Simulation summary

crystal	case	method	remark	result
bare W(110)	reaction Ru(acac)2(CO)2 → C12H13O6Ru* + H* (by C-H scission; Ru(acac)2(CO)2 = bis(acetylacetonato)dicarbonylruthenium), 1.48 nm² cell, gas at 10 Pa	transition-state theory on optB88-vdW//r2SCAN+rVV10	r2SCAN+rVV10 missed its lab check on sticking probabilities; a lower path may exist	log10 of the rate constant of the reverse reaction in s⁻¹ at 250 °C 4.3; log10 of the probability of reaction per gas-surface collision at 250 °C 0.0
bare TiN(100) surface	reaction [C4H9S]* + MoOF4 → F* + [C4H9S]MoOF3* at a full inhibitor layer of butanethiol (bound by BuSH → C4H9S* + ½ H2; 5.6 per nm²), at a gas pressure of 10 Pa, in a 1.78 nm² simulation cell	transition-state theory on optB88-vdW//r2SCAN+rVV10	not checked against measurements; from a constrained structure, not a true saddle; in the adsorbed product the ligand only bridges to the surface; other bonds change too; the reference layer relaxed to a lower form; the top may be a constrained point on the way into the layer; with estimated vibrations	log10 of the rate constant of the reverse reaction in s⁻¹ at 400 °C 1.6